Within scalar-relativistic r2SCAN, an isolated pair of neutral H and Mg atoms (lowest electronic state found, spin-unrestricted) is found to have a spin-squared expectation value ⟨S²⟩ at 0.6 Å of 0.76, a spin-squared expectation value ⟨S²⟩ at 0.7 Å of 0.76, a spin-squared expectation value ⟨S²⟩ at 0.8 Å of 0.76, a spin-squared expectation value ⟨S²⟩ at 0.9 Å of 0.75, a spin-squared expectation value ⟨S²⟩ at 1 Å of 0.75 and a spin-squared expectation value ⟨S²⟩ at 1.1 Å of 0.75.

an isolated pair of neutral H and Cr atoms (lowest electronic state found, spin-unrestricted) was studied in scalar-relativistic r2SCAN, where its spin-squared expectation value ⟨S²⟩ at 0.6 Å equals 8.75, its spin-squared expectation value ⟨S²⟩ at 0.7 Å equals 8.75, its spin-squared expectation value ⟨S²⟩ at 0.8 Å equals 8.75, its spin-squared expectation value ⟨S²⟩ at 0.9 Å equals 8.76, its spin-squared expectation value ⟨S²⟩ at 1 Å equals 8.76 and its spin-squared expectation value ⟨S²⟩ at 1.1 Å equals 8.77.

Within scalar-relativistic r2SCAN, a single gas-phase pair of neutral Sn and Cs atoms (lowest-energy state found, separate α and β spatial orbitals) is found to have a spin-squared expectation value ⟨S²⟩ at 1.4 Å of 0.76, a spin-squared expectation value ⟨S²⟩ at 1.5 Å of 0.76, a spin-squared expectation value ⟨S²⟩ at 1.6 Å of 0.76, a spin-squared expectation value ⟨S²⟩ at 1.8 Å of 0.76, a spin-squared expectation value ⟨S²⟩ at 2 Å of 0.76 and a spin-squared expectation value ⟨S²⟩ at 2.2 Å of 0.76.

a single gas-phase pair of neutral Ne and Ir atoms (lowest-energy state found, separate α and β spatial orbitals) was studied in scalar-relativistic r2SCAN, where its spin-squared expectation value ⟨S²⟩ at 2 Å equals 3.76, its spin-squared expectation value ⟨S²⟩ at 2.2 Å equals 3.75, its spin-squared expectation value ⟨S²⟩ at 2.4 Å equals 3.75, its spin-squared expectation value ⟨S²⟩ at 2.6 Å equals 3.75 and its spin-squared expectation value ⟨S²⟩ at 2.8 Å equals 3.75.

an isolated pair of neutral Co and Br atoms (lowest electronic state found, spin-unrestricted) was studied in scalar-relativistic r2SCAN, where its spin-squared expectation value ⟨S²⟩ at 2 Å equals 2.02.

Within scalar-relativistic r2SCAN, a single gas-phase pair of neutral Si and Sr atoms (lowest-energy state found, separate α and β spatial orbitals) is found to have a spin-squared expectation value ⟨S²⟩ at 1.8 Å of 0.00, a spin-squared expectation value ⟨S²⟩ at 2 Å of 0.00, a spin-squared expectation value ⟨S²⟩ at 2.2 Å of 2.01, a spin-squared expectation value ⟨S²⟩ at 2.4 Å of 2.56 and a spin-squared expectation value ⟨S²⟩ at 2.6 Å of 2.58.

a single gas-phase pair of neutral Ca and Rb atoms (lowest-energy state found, separate α and β spatial orbitals) was studied in scalar-relativistic r2SCAN, where its spin-squared expectation value ⟨S²⟩ at 1.2 Å equals 0.75, its spin-squared expectation value ⟨S²⟩ at 1.3 Å equals 0.75, its spin-squared expectation value ⟨S²⟩ at 1.4 Å equals 0.75, its spin-squared expectation value ⟨S²⟩ at 1.5 Å equals 0.76, its spin-squared expectation value ⟨S²⟩ at 1.6 Å equals 0.80 and its spin-squared expectation value ⟨S²⟩ at 1.8 Å equals 0.79.

a single gas-phase pair of neutral K and Xe atoms (lowest-energy state found, separate α and β spatial orbitals) was studied in scalar-relativistic r2SCAN, where its spin-squared expectation value ⟨S²⟩ at 0.6 Å equals 0.76, its spin-squared expectation value ⟨S²⟩ at 0.7 Å equals 0.75, its spin-squared expectation value ⟨S²⟩ at 0.8 Å equals 0.75, its spin-squared expectation value ⟨S²⟩ at 0.9 Å equals 0.75, its spin-squared expectation value ⟨S²⟩ at 1 Å equals 0.75 and its spin-squared expectation value ⟨S²⟩ at 1.1 Å equals 3.76.

Within scalar-relativistic r2SCAN, an isolated pair of neutral Zr and Ag atoms (lowest electronic state found, spin-unrestricted) is found to have a spin-squared expectation value ⟨S²⟩ at 1.3 Å of 3.77, a spin-squared expectation value ⟨S²⟩ at 1.4 Å of 3.77, a spin-squared expectation value ⟨S²⟩ at 1.5 Å of 3.77, a spin-squared expectation value ⟨S²⟩ at 1.6 Å of 3.76, a spin-squared expectation value ⟨S²⟩ at 1.8 Å of 3.76 and a spin-squared expectation value ⟨S²⟩ at 2 Å of 3.76.

Within scalar-relativistic r2SCAN, a single gas-phase pair of neutral W and Hg atoms (lowest-energy state found, separate α and β spatial orbitals) is found to have a spin-squared expectation value ⟨S²⟩ at 0.45 Å of 0.00, a spin-squared expectation value ⟨S²⟩ at 0.5 Å of 2.01, a spin-squared expectation value ⟨S²⟩ at 0.6 Å of 2.01, a spin-squared expectation value ⟨S²⟩ at 0.7 Å of 2.30, a spin-squared expectation value ⟨S²⟩ at 0.8 Å of 6.01 and a spin-squared expectation value ⟨S²⟩ at 0.9 Å of 6.01.

Within scalar-relativistic r2SCAN, a single gas-phase pair of neutral Xe and Hg atoms (lowest-energy state found, separate α and β spatial orbitals) is found to have a spin-squared expectation value ⟨S²⟩ at 0.9 Å of 0.05, a spin-squared expectation value ⟨S²⟩ at 1 Å of 0.00, a spin-squared expectation value ⟨S²⟩ at 1.1 Å of 0.00, a spin-squared expectation value ⟨S²⟩ at 1.2 Å of 0.00, a spin-squared expectation value ⟨S²⟩ at 1.3 Å of 0.00 and a spin-squared expectation value ⟨S²⟩ at 1.4 Å of 0.00.

a single gas-phase pair of neutral Te and Ba atoms (lowest-energy state found, separate α and β spatial orbitals) was studied in scalar-relativistic r2SCAN, where its spin-squared expectation value ⟨S²⟩ at 2.4 Å equals 0.00 and its spin-squared expectation value ⟨S²⟩ at 2.6 Å equals 0.00.

a single gas-phase pair of neutral Zn and Hf atoms (lowest-energy state found, separate α and β spatial orbitals) was studied in scalar-relativistic r2SCAN, where its spin-squared expectation value ⟨S²⟩ at 0.8 Å equals 6.02, its spin-squared expectation value ⟨S²⟩ at 0.9 Å equals 6.03, its spin-squared expectation value ⟨S²⟩ at 1 Å equals 6.03, its spin-squared expectation value ⟨S²⟩ at 1.1 Å equals 6.04, its spin-squared expectation value ⟨S²⟩ at 1.2 Å equals 6.01 and its spin-squared expectation value ⟨S²⟩ at 1.3 Å equals 6.01.

an isolated pair of neutral Li and Na atoms (lowest electronic state found, spin-unrestricted) was studied in scalar-relativistic r2SCAN, where its spin-squared expectation value ⟨S²⟩ at 0.6 Å equals 0.00, its spin-squared expectation value ⟨S²⟩ at 0.7 Å equals 0.00, its spin-squared expectation value ⟨S²⟩ at 0.8 Å equals 0.00, its spin-squared expectation value ⟨S²⟩ at 0.9 Å equals 0.00, its spin-squared expectation value ⟨S²⟩ at 1 Å equals 0.00 and its spin-squared expectation value ⟨S²⟩ at 1.1 Å equals 0.00.

Within scalar-relativistic r2SCAN, an isolated pair of neutral He and Si atoms (lowest electronic state found, spin-unrestricted) is found to have a spin-squared expectation value ⟨S²⟩ at 1.2 Å of 2.03, a spin-squared expectation value ⟨S²⟩ at 1.3 Å of 2.03, a spin-squared expectation value ⟨S²⟩ at 1.4 Å of 2.03, a spin-squared expectation value ⟨S²⟩ at 1.5 Å of 2.03, a spin-squared expectation value ⟨S²⟩ at 1.6 Å of 2.03 and a spin-squared expectation value ⟨S²⟩ at 1.8 Å of 2.02.

Within scalar-relativistic r2SCAN, an isolated pair of neutral Ca and Pb atoms (lowest electronic state found, spin-unrestricted) is found to have a spin-squared expectation value ⟨S²⟩ at 1.3 Å of 0.00, a spin-squared expectation value ⟨S²⟩ at 1.4 Å of 0.00, a spin-squared expectation value ⟨S²⟩ at 1.5 Å of 0.00, a spin-squared expectation value ⟨S²⟩ at 1.6 Å of 0.00, a spin-squared expectation value ⟨S²⟩ at 1.8 Å of 0.00 and a spin-squared expectation value ⟨S²⟩ at 2 Å of 2.01.

a single gas-phase pair of neutral S and Mo atoms (lowest-energy state found, separate α and β spatial orbitals) was studied in scalar-relativistic r2SCAN, where its spin-squared expectation value ⟨S²⟩ at 0.5 Å equals 0.00, its spin-squared expectation value ⟨S²⟩ at 0.6 Å equals 2.00, its spin-squared expectation value ⟨S²⟩ at 0.7 Å equals 2.01, its spin-squared expectation value ⟨S²⟩ at 0.8 Å equals 2.01, its spin-squared expectation value ⟨S²⟩ at 0.9 Å equals 2.01 and its spin-squared expectation value ⟨S²⟩ at 1 Å equals 0.00.

Within scalar-relativistic r2SCAN, a single gas-phase pair of neutral Si and As atoms (lowest-energy state found, separate α and β spatial orbitals) is found to have a spin-squared expectation value ⟨S²⟩ at 1.1 Å of 0.76, a spin-squared expectation value ⟨S²⟩ at 1.2 Å of 0.76, a spin-squared expectation value ⟨S²⟩ at 1.3 Å of 0.76, a spin-squared expectation value ⟨S²⟩ at 1.4 Å of 0.76, a spin-squared expectation value ⟨S²⟩ at 1.5 Å of 0.76 and a spin-squared expectation value ⟨S²⟩ at 1.6 Å of 0.76.

a single gas-phase pair of neutral Al and Os atoms (lowest-energy state found, separate α and β spatial orbitals) was studied in scalar-relativistic r2SCAN, where its spin-squared expectation value ⟨S²⟩ at 2 Å equals 3.83 and its spin-squared expectation value ⟨S²⟩ at 2.2 Å equals 3.79.

Within scalar-relativistic r2SCAN, a single gas-phase pair of neutral Pd and La atoms (lowest-energy state found, separate α and β spatial orbitals) is found to have a spin-squared expectation value ⟨S²⟩ at 1.4 Å of 0.77, a spin-squared expectation value ⟨S²⟩ at 1.5 Å of 0.77, a spin-squared expectation value ⟨S²⟩ at 1.6 Å of 0.77, a spin-squared expectation value ⟨S²⟩ at 1.8 Å of 0.76, a spin-squared expectation value ⟨S²⟩ at 2 Å of 0.76 and a spin-squared expectation value ⟨S²⟩ at 2.2 Å of 0.76.

Within scalar-relativistic r2SCAN, an isolated pair of neutral N and Ca atoms (lowest electronic state found, spin-unrestricted) (remark: the basis may hold a barely bound electron too tightly) is found to have a spin-squared expectation value ⟨S²⟩ at 0.5 Å of 0.75.

a single gas-phase pair of neutral Be and Al atoms (lowest-energy state found, separate α and β spatial orbitals) was studied in scalar-relativistic r2SCAN, where its spin-squared expectation value ⟨S²⟩ at 1.2 Å equals 3.75, its spin-squared expectation value ⟨S²⟩ at 1.3 Å equals 3.75, its spin-squared expectation value ⟨S²⟩ at 1.4 Å equals 3.75, its spin-squared expectation value ⟨S²⟩ at 1.5 Å equals 3.76, its spin-squared expectation value ⟨S²⟩ at 1.6 Å equals 3.76 and its spin-squared expectation value ⟨S²⟩ at 1.8 Å equals 3.77.

Within scalar-relativistic r2SCAN, a single gas-phase pair of neutral Rh and Ag atoms (lowest-energy state found, separate α and β spatial orbitals) is found to have a spin-squared expectation value ⟨S²⟩ at 1.4 Å of 0.00, a spin-squared expectation value ⟨S²⟩ at 1.5 Å of 0.00, a spin-squared expectation value ⟨S²⟩ at 1.6 Å of 0.00, a spin-squared expectation value ⟨S²⟩ at 1.8 Å of 2.01, a spin-squared expectation value ⟨S²⟩ at 2 Å of 2.02 and a spin-squared expectation value ⟨S²⟩ at 2.2 Å of 2.02.

Within scalar-relativistic r2SCAN, a single gas-phase pair of neutral Cl and Sc atoms (lowest-energy state found, separate α and β spatial orbitals) is found to have a spin-squared expectation value ⟨S²⟩ at 1.6 Å of 0.00, a spin-squared expectation value ⟨S²⟩ at 1.8 Å of 0.00 and a spin-squared expectation value ⟨S²⟩ at 2 Å of 2.00.

Within scalar-relativistic r2SCAN, a single gas-phase pair of neutral V and Ir atoms (lowest-energy state found, separate α and β spatial orbitals) is found to have a spin-squared expectation value ⟨S²⟩ at 0.3 Å of 6.02, a spin-squared expectation value ⟨S²⟩ at 0.35 Å of 2.01, a spin-squared expectation value ⟨S²⟩ at 0.4 Å of 0.00, a spin-squared expectation value ⟨S²⟩ at 0.45 Å of 2.00, a spin-squared expectation value ⟨S²⟩ at 0.5 Å of 6.01 and a spin-squared expectation value ⟨S²⟩ at 0.6 Å of 6.01.

Within scalar-relativistic r2SCAN, a single gas-phase pair of neutral C and Al atoms (lowest-energy state found, separate α and β spatial orbitals) is found to have a spin-squared expectation value ⟨S²⟩ at 0.3 Å of 0.76, a spin-squared expectation value ⟨S²⟩ at 0.35 Å of 0.83, a spin-squared expectation value ⟨S²⟩ at 0.4 Å of 0.81, a spin-squared expectation value ⟨S²⟩ at 0.45 Å of 0.78, a spin-squared expectation value ⟨S²⟩ at 0.5 Å of 0.76 and a spin-squared expectation value ⟨S²⟩ at 0.6 Å of 0.75.

a single gas-phase pair of neutral Be and O atoms (lowest-energy state found, separate α and β spatial orbitals) was studied in scalar-relativistic r2SCAN, where its spin-squared expectation value ⟨S²⟩ at 0.6 Å equals 0.71, its spin-squared expectation value ⟨S²⟩ at 0.7 Å equals 0.56, its spin-squared expectation value ⟨S²⟩ at 0.8 Å equals 0.11, its spin-squared expectation value ⟨S²⟩ at 0.9 Å equals 0.00, its spin-squared expectation value ⟨S²⟩ at 1 Å equals 0.00 and its spin-squared expectation value ⟨S²⟩ at 1.1 Å equals 0.00.

a single gas-phase pair of neutral Ge and Y atoms (lowest-energy state found, separate α and β spatial orbitals) was studied in scalar-relativistic r2SCAN, where its spin-squared expectation value ⟨S²⟩ at 0.7 Å equals 3.76, its spin-squared expectation value ⟨S²⟩ at 0.8 Å equals 0.75, its spin-squared expectation value ⟨S²⟩ at 0.9 Å equals 0.75, its spin-squared expectation value ⟨S²⟩ at 1 Å equals 0.75, its spin-squared expectation value ⟨S²⟩ at 1.1 Å equals 0.75 and its spin-squared expectation value ⟨S²⟩ at 1.2 Å equals 0.75.

a single gas-phase pair of neutral O and Ca atoms (lowest-energy state found, separate α and β spatial orbitals) was studied in scalar-relativistic r2SCAN, where its spin-squared expectation value ⟨S²⟩ at 0.35 Å equals 1.00, its spin-squared expectation value ⟨S²⟩ at 0.4 Å equals 1.00, its spin-squared expectation value ⟨S²⟩ at 0.45 Å equals 1.00, its spin-squared expectation value ⟨S²⟩ at 0.5 Å equals 2.00, its spin-squared expectation value ⟨S²⟩ at 0.6 Å equals 2.00 and its spin-squared expectation value ⟨S²⟩ at 0.7 Å equals 0.35.

Within scalar-relativistic r2SCAN, an isolated pair of neutral Li and Cs atoms (lowest electronic state found, spin-unrestricted) is found to have a spin-squared expectation value ⟨S²⟩ at 2.4 Å of 0.10, a spin-squared expectation value ⟨S²⟩ at 2.6 Å of 0.00, a spin-squared expectation value ⟨S²⟩ at 2.8 Å of 0.00 and a spin-squared expectation value ⟨S²⟩ at 3 Å of 0.00.

an isolated pair of neutral Ar and Tl atoms (lowest electronic state found, spin-unrestricted) was studied in scalar-relativistic r2SCAN, where its spin-squared expectation value ⟨S²⟩ at 0.3 Å equals 0.75, its spin-squared expectation value ⟨S²⟩ at 0.35 Å equals 0.75, its spin-squared expectation value ⟨S²⟩ at 0.4 Å equals 0.75, its spin-squared expectation value ⟨S²⟩ at 0.45 Å equals 0.76, its spin-squared expectation value ⟨S²⟩ at 0.5 Å equals 3.76 and its spin-squared expectation value ⟨S²⟩ at 0.6 Å equals 3.75.

an isolated pair of neutral Ne and Br atoms (lowest electronic state found, spin-unrestricted) was studied in scalar-relativistic r2SCAN, where its spin-squared expectation value ⟨S²⟩ at 0.15 Å equals 3.75, its spin-squared expectation value ⟨S²⟩ at 0.2 Å equals 3.75, its spin-squared expectation value ⟨S²⟩ at 0.25 Å equals 0.75, its spin-squared expectation value ⟨S²⟩ at 0.3 Å equals 0.75, its spin-squared expectation value ⟨S²⟩ at 0.35 Å equals 0.76 and its spin-squared expectation value ⟨S²⟩ at 0.4 Å equals 0.76.